First-principles data

At the ωB97X-D3(BJ) level, gaseous Ta(NEt)Br3⁺ (doublet, cation of: tribromo(ethylimido)tantalum) shows a Ta Hirshfeld charge of 0.65 e, a Hirshfeld charge on the ethylimido ligand of 0.19 e, a least positive Hirshfeld partial charge among the bromine atoms of 0.03 e, a most positive stockholder (Hirshfeld) charge of any Br atom of 0.08 e, a Hirshfeld spin density on Ta of 0.07 and a Hirshfeld spin population on the ethylimido ligand of 0.81.
At the r2SCAN ΔSCF on r2SCAN+rVV10 geometries level, a surface Ti atom (bonded to 8 Si, and to O of the adsorbate; level with the adsorbate-free surface's top heavy atom; one of 2 alike) beside intact adsorbed acetic acid on TiSi2(001) (Strukturbericht C54, clean surface) (coverage 0.64 per nm²) (remark: its lab check passed, but had no case like this; the thin slab distorts; the surface is metastable, as it has a lower form) shows a Ti 2p3/2 CLS relative to the substrate component of 0.54 eV, an initial-state contribution to the Ti 2p3/2 core-level shift relative to the substrate peak of 0.89 eV and a relaxation contribution to the Ti 2p3/2 chemical shift with respect to the substrate peak of -0.35 eV.
According to RPBE on rescaled rev-vdW-DF2 geometries, one carbon atom incorporated on the niobium sublattice of NbSi2 at 1.2 Å below the silicon-terminated (10-12) face (C relaxes off the site) (remark: the same calculation in rev-vdW-DF2 missed its lab check on pure metals; metastable, as the impurity lies over 1 eV lower away from the site) has a substitution energy E_subst with CH4 gas minus 2 H2 as the C source and solid Nb as the Nb sink of 6.06 eV and a ΔE_seg (this site minus the equivalent site at 4.1 Å depth) of -1.11 eV.
According to RPBE, vanadium at a substitutional site in face-centered cubic gold (remark: the same calculation in PBEsol missed its lab check) has an Ω_rel of -2.3 Å³, a slope of the defect formation energy versus biaxial strain in the (111) plane (tensile positive) of 10 meV/% and a dE_f/dε (uniaxial stress ∥ [100], tensile ε > 0) of 1 meV/%.
According to r2SCAN + T-matrix and Boltzmann transport, Ti on the In site in zinc-blende indium(III) phosphide (space group F-43m) (charge +1, no free-carrier scattering, 1e20 defects/cm³) (remark: this method missed its lab check on dopants that give free carriers; the defect's scattering is probably a little low) has an avg. phonon-defect relaxation rate 1/τ_def (f = 0.5 THz) of 0.056 ns⁻¹, an avg. phonon-defect relaxation rate 1/τ_def (f = 1 THz) of 1.4 ns⁻¹, an avg. phonon-defect relaxation rate 1/τ_def (f = 1.5 THz) of 11 ns⁻¹, an avg. phonon-defect relaxation rate 1/τ_def (f = 2 THz) of 35 ns⁻¹ and an avg. phonon-defect relaxation rate 1/τ_def (f = 3 THz) of 88 ns⁻¹.
At the HSE06 level, an interstitial P atom in ferroelectric orthorhombic hafnia shows a nearest-neighbour distance dNN of P (neighbour: O), charge +5 of 1.68 Å, a nearest-neighbour distance dNN of P (neighbour: O), charge +3 of 1.57 Å, a nearest-neighbour distance dNN of P (neighbour: O), charge +1 of 1.62 Å, a nearest-neighbour distance dNN of P (neighbour: O), charge -1 of 1.70 Å and a nearest-neighbour distance dNN of P (neighbour: Hf), charge -3 of 2.38 Å.
At the r2SCAN+rVV10 level, Be on Sn's site in free-standing monolayer 1T-SnS2 (remark: one charge is never the lowest in HSE06 (negative U); such values missed their lab check) shows a (-/0) defect level above the top of the valence band of 2.00 eV, a (-/0) defect level below the bottom of the conduction band of -0.05 eV, a position of the 0/-1 defect transition level relative to E_vac of -5.11 eV, a (2-/-) defect level above the top of the valence band of 1.70 eV, a (2-/-) defect level below the bottom of the conduction band of 0.25 eV and a position of the -1/-2 defect transition level relative to E_vac of -5.41 eV.
At the r2SCAN+rVV10 level, N-adsorbed Ge(100) (θ = 3.1 N/nm², clean starting surface: p(2×2), buckled dimers) (1.28 nm² cell) (remark: a rebuilt layer, which a real surface needn't reach; this method missed its lab check on level shifts) shows an E_HOMO of the slab's top half (vs. vacuum level) of -4.89 eV and a vacuum-referenced CBM projected on the upper half of the slab of -4.30 eV.
According to r2SCAN-D4//ωB97X-D3(BJ), the gas-phase DEA channel La(SiH3)Cl2 + e⁻ → LaCl2⁻ + SiH3 (remark: not checked against measurements) has a thermodynamic threshold (T = 0 K) of 1.00 eV.
At the r2SCAN level, an In atom (bonded to 5 O; to 6 O without the defect; 2.41 Å from the defect) at an O vacancy holding one H (charge -1; as H on metal; the missing O was bonded to 2 In and 2 Ga; nearest metals Ga at 2.0 Å, In at 2.2 Å, In at 2.4 Å, Ga at 2.5 Å and Ga at 3.3 Å) in amorphous In-Ga-O with In:Ga = 3:1 (remark: such values missed their lab check, which had only other elements; a learned potential made the glass; it may ionize in a larger cell; metals trap two of the electrons, and in HSE06 such forms are almost never as stable as charge +1; includes a lasting rearrangement of the glass) shows a ¹¹⁵In NQCC (C_Q) of 332 MHz and an electric-field-gradient (EFG) asymmetry η of 0.85.
According to HSE06 on r2SCAN geometries, an O atom (bonded to 1 In, 2 Ga and 1 Zn; to 2 Ga and 1 Zn without the defect; 2.41 Å from the defect) at interstitial H (charge -1; as H on metal; nearest metals Ga at 1.7 Å, Zn at 1.7 Å, Ga at 2.5 Å, Zn at 2.7 Å and Ga at 3.0 Å) in amorphous In-Ga-Zn oxide (In:Ga:Zn = 1:2:1) (remark: such values missed their lab check; a learned potential made the glass; usually not the lowest form at this charge; includes a lasting rearrangement of the glass) has a C_Q(¹⁷O) of 1.82 MHz.
According to r2SCAN, an O atom (bonded to 1 In and 2 Zn; 2.62 Å from the defect) at interstitial H (charge -1; as H on metal; nearest metals Zn at 1.6 Å, In at 1.9 Å, Zn at 2.7 Å, Zn at 2.8 Å and Zn at 2.8 Å) in amorphous In-Zn-O with In:Zn = 1:2 (remark: not checked against measurements; a learned potential made the glass; the structure isn't a minimum in HSE06; usually not the lowest form at this charge; without the cell's charged background, about 0.2 eV higher per unit of positive charge; with the core hole its sign may differ) has an initial-state ΔBE(O 1s) vs. the O mean in the defect-free film of 0.00 eV and an O 1s BE shift (initial state only, same atom, defective minus pristine) of -0.20 eV.